Computed values

| Crystal | Space group | System | Theory | Remark | Result |
|---|---|---|---|---|---|
| tetragonal C1 N2 Ti2 V1 | I4mm | B-for-C substitution (B(C)), sublattice concentration 1/5 | r2SCAN | - | unit-cell parameter a 2.986 Å; c 12.71 Å; average nearest-neighbor distance at the 6-coordinate dopant site 2.130 Å; lattice volume change on a per-atom basis 0.674 % |
| orthorhombic Bi3 Nb1 O7 | C222_1 | neutral O vacancy (V(O)) (site 3 of 5), relative to the pure elements, supercell of 44 atoms | r²SCAN+D3(BJ) | - | defect formation enthalpy ΔHf 3.5 eV |
| (001) tetragonal Ge1 Ru1 Si1 surface | P4/nmm | t_film = 5.4 Å | vdW-DF2 | - | WF 4.8 eV |
| (001) orthorhombic Nb5 Pd1 Ru6 surface | Immm | t_film = 19.1 Å | r2SCAN | - | mean NN distance 2.623 Å; geometric slab thickness excluding atomic radii 17.58 Å; shortest interatomic distance 2.476 Å |
| (100) tetragonal Au2 Bi1 Pd2 surface | P4/mbm | t_film = 14.5 Å | r²SCAN+SOC | - | D(E) averaged from about 0.2 eV below to about 0.2 eV above EF 0.432 states/eV per atom |
| orthorhombic Hf1 Rh3 Zr2 | Immm | - | HSE06 | doubtful: it includes the strain energy of another functional's geometry | formation enthalpy -1.1 eV/atom |
| trigonal C6 K2 N6 Pt1 | P-31m | As-for-C substitution (As(C)), sublattice concentration 1/18 | HSE06 | - | unit-cell parameter a 7.492 Å; c 6.676 Å; average nearest-neighbor distance at the doped site 1.658 Å; lattice volume change on a per-atom basis 1.123 % |
| tetragonal Mo1 Nb2 Zr1 | P4/mmm | - | MACE-MPA-0 (machine-learned potential) | - | compression modulus 160 GPa |
| PdSeO3 | - | neutral Se vacancy in a sheet, 40-atom cell | PBEsol | doubtful | VBM depth below vacuum 5.3 eV |
| rocksalt zirconium carbide | - | Sb-for-Zr substitution (Sb(Zr)), sublattice concentration 1/16 | HSE06 | - | D(E) averaged from about 0.4 eV below to about 0.4 eV above EF 0.132 states/eV per atom |
| Fe3 Pd1 Pt2 | - | (101) surface slab, thickness ≈ 10 Å, indexed as {301} in the underlying tetragonal cell, Ag substituted for the outermost Pt | HSE06 | - | net magnetic moment μ 1.8 μ_B/atom |
| tetragonal Al3 Fe1 Ir4 | P4/mmm | neutral Ir vacancy (V(Ir)), periodic cell with 32 atoms | PBEsol+DMFT | - | largest local d moment surviving at long times in the paramagnet 2.904 Bohr magnetons; largest instantaneous d-electron local moment 3.042 Bohr magnetons |